First-principles data

formula & space group & theory & remark & maximum zone-center phonon frequency (no LO-TO splitting) [cm^-1] \\
\hline
Mg$_2$Pt & I4/mcm & r2SCAN & without LO-TO splitting & 305 \\
strontium metatantalate & P-31m & r2SCAN & has imaginary modes; without LO-TO splitting & 767 \\
CrVS$_3$ & P2$_1$/m & r2SCAN & without LO-TO splitting & 417 \\
L10 TiGa & - & r2SCAN & without LO-TO splitting & 271 \\
La2O2(SO4) & C2/c & r2SCAN & without LO-TO splitting & 1147 \\
Y$_2$MgGeO$_6$ & R-3 & r2SCAN & without LO-TO splitting & 735 \\
Ag$_2$SiF$_8$ & C2/m & r2SCAN & without LO-TO splitting & 726 \\
NaHf$_2$(AsO$_4$)$_3$ & R-3c & r2SCAN & without LO-TO splitting & 1021 \\
GaTiTaO6 & P42nm & r2SCAN & has imaginary modes; without LO-TO splitting & 848 \\
manganese(II) hydrogen sulfate & P2$_1$/c & r²SCAN+U & without LO-TO splitting & 3320 \\
Sr$_2$CaF$_6$ & Immm & r2SCAN & without LO-TO splitting & 352 \\
CsKSiSeS$_2$ & C2/m & r²SCAN+rVV10 & without LO-TO splitting & 568 \\